Calculated properties

[r²SCAN on r²SCAN+rVV10 geometries] adsorbate-free Ir(111), surface Ir atom (bonded to 9 Ir, and to N and Ti of the adsorbate; 0.2 Å above the adsorbate-free surface's top heavy atom) beside intact adsorbed Ti(NMe2)4, surface coverage 0.98 nm⁻²: Q_Bader of Ir (ground state) = -0.03 e, Bader charge of Ir with the core hole (hole charge included) = -0.16 e
[r2SCAN] amorphous HfSiO4 with one added Ir atom, defect charge +1, ensemble average over cells (remark: a learned potential made the glass): QTAIM charge of Ir at the start of migration = 0.52 e, initial-state total magnetic moment for migration = 0 Bohr magnetons, nearest-neighbor distance of Ir in the initial state of migration = 2.01 Å, network deformation energy of the glass in the initial configuration of the diffusion hop = 4.16 eV
[rev-vdW-DF2] one Ir atom on free-standing monolayer 1H-TaS2 with O in place of one S of the upper face, where it lands from above: Bader effective charge of Ir, positive for electron loss = 0.14 e, Hirshfeld moment on Ir = 0.00 Bohr magnetons, N↑ − N↓ = 0 Bohr magnetons, closest Ir–O distance = 2.13 Å, closest Ir–S distance = 2.25 Å, closest Ir–Ta distance = 2.50 Å
[r²SCAN+rVV10] one Ir atom on free-standing monolayer h-BN with a single B vacancy, at 4% biaxial tension, where it lands: Bader effective charge of Ir, positive for electron loss = 0.91 e, Hirshfeld moment on Ir = 0.00 Bohr magnetons, N↑ − N↓ = 0 Bohr magnetons, closest Ir–N distance = 1.91 Å
[r2SCAN] iridium in place of an nickel atom in amorphous Ni60Nb40, unweighted average over sites (remark: a learned potential made the glass): Bader effective charge of Ir, positive for electron loss = -1.37 e, volume enclosed by the zero-flux surfaces around Ir = 19.6 Å³, Ir magnetic moment = 0.0 Bohr magnetons, nearest-neighbour distance from Ir = 2.44 Å
[r2SCAN] amorphous Ta4N with one added Ir atom, starting positions at the largest voids, after relaxation, mean over sites (remark: a learned potential made the glass): QB(Ir) at the TS of the lowest-Ea hop = -1.75 e, atomic volume of Ir from Bader analysis, saddle point of the easiest hop = 23.0 Å³, magnetic moment of Ir at the easiest hop's saddle = 0.0 Bohr magnetons, closest-atom distance from Ir at the transition state of the lowest-barrier diffusion hop = 2.40 Å
[r2SCAN] amorphous TiN with one added Ir atom, starting positions at the largest voids, after relaxation, mean over sites (remark: a learned potential made the glass): QB(Ir) at the TS of the lowest-Ea hop = -0.72 e, atomic volume of Ir from Bader analysis, saddle point of the easiest hop = 21.1 Å³, magnetic moment of Ir at the easiest hop's saddle = 0.0 Bohr magnetons, closest-atom distance from Ir at the transition state of the lowest-barrier diffusion hop = 2.07 Å
[r2SCAN] an extra Ir atom in amorphous Ti35Al15N50, relaxed from the largest voids, mean over sites (remark: a learned potential made the glass): QB(Ir) at the TS of the lowest-Ea hop = -1.38 e, atomic volume of Ir from Bader analysis, saddle point of the easiest hop = 24.8 Å³, magnetic moment of Ir at the easiest hop's saddle = 0.0 Bohr magnetons, closest-atom distance from Ir at the transition state of the lowest-barrier diffusion hop = 2.20 Å
[r²SCAN+rVV10] single Ir atom on freestanding monolayer 1H-MoS2 with a V_Mo defect, in its adsorbed configuration: Bader effective charge of Ir, positive for electron loss = 0.47 e, Hirshfeld moment on Ir = 0.68 Bohr magnetons, N↑ − N↓ = 3 Bohr magnetons, closest Ir–S distance = 2.38 Å
[r2SCAN] an extra Ir atom in amorphous Ru50Zr50, relaxed from the largest voids, mean over sites (remark: a learned potential made the glass): Bader charge of Ir at rest = -1.76 e, Bader volume of Ir at its equilibrium site = 23.8 Å³, Ir magmom, relaxed site = 0.0 Bohr magnetons, distance from Ir to its nearest neighbor at rest = 2.58 Å